| Formula | System | Theory | Remark | ¹⁷O quadrupole coupling C_Q (eQV_zz/h) [MHz] |
|---|---|---|---|---|
| low-density a-InGaZnO₄ model with ρ = 5.24 g·cm⁻³ | O atom (bonded to 2 In and 2 Zn; 2.65 Å from the defect) at interstitial H (charge -1; as H on metal; nearest metals In at 1.8 Å, Zn at 2.0 Å, Zn at 2.4 Å, Zn at 2.5 Å and In at 3.2 Å) | LAK on r2SCAN geometries | such values missed their lab check; a learned potential made the glass; usually not the lowest form at this charge | -1.85 |